Calculated properties

With PBE0@PBE, we obtain for the (11-20) surface of BaSb2O6 [P-31m] (10.8 Å film) an ionization potential of 8.75 eV.